Crystal & Case & Theory & Remark & Length of the shortest ruthenium–ruthenium bond [Å] & d_max(Ru–Ru) [Å] & Ru(surface)-Cl(adsorbate) bond distance [Å] \\
\hline
adsorbate-free Ru(0001) & surface Ru atom (bonded to 9 Ru, and to Cl of the adsorbate; level with the adsorbate-free surface's top heavy atom; one of 3 alike) beside reacted BCl3 (split into BCl2 (on Ru) and Cl (on Ru)), areal coverage of 0.99 per square nanometer & r2SCAN+rVV10 & other products may be lower & 2.58 & 2.74 & 2.46 \\